Simulation summary

With PBEsol, we obtain for hexagonal YAuSi in P-62m (remark: without LO-TO splitting) an ω_max(Γ) of 304 1/cm.
With PBEsol, we obtain for tetragonal Au2AgIn in I-4m2 (remark: without LO-TO splitting) an ω_max(Γ) of 146 1/cm.
Calculations on rhombohedral V3AgS6 in R-3 with PET-OMat-S (machine-learned potential) (remark: without LO-TO splitting) yield an ω_max(Γ) of 407 1/cm.
With PBEsol, we obtain for rhombohedral Co7Pt6 in R-3m (remark: without LO-TO splitting) an ω_max(Γ) of 348 1/cm.
Calculations on HgZn2Te3 in Cc with Stillinger-Weber (force field) (remark: without LO-TO splitting) yield an ω_max(Γ) of 271 1/cm.
With r2SCAN, we obtain for monoclinic La2PdNiCu in P2_1/m (remark: without LO-TO splitting) an ω_max(Γ) of 161 1/cm.
Calculations on hexagonal MgFe2 in P6_3/mmc with EAM (force field) (remark: without LO-TO splitting) yield an ω_max(Γ) of 327 1/cm.
Calculations on Y6C2NTe3 in C2/m with PBEsol (remark: without LO-TO splitting) yield an ω_max(Γ) of 406 1/cm.
With MACE-MPA-0 (machine-learned potential), we obtain for VCo8 in I4/mmm (remark: without LO-TO splitting) an ω_max(Γ) of 247 1/cm.
Calculations on monoclinic Cd6SSe4Te in C2 with PBEsol (remark: without LO-TO splitting) yield an ω_max(Γ) of 258 1/cm.
With PBEsol, we obtain for trigonal Pd7Cu4Ga in P-3m1 (remark: without LO-TO splitting) an ω_max(Γ) of 244 1/cm.
Calculations on rhombohedral Mg2LaAu4Zn in R-3m with PET-OMAD-S (machine-learned potential) (remark: without LO-TO splitting) yield an ω_max(Γ) of 257 1/cm.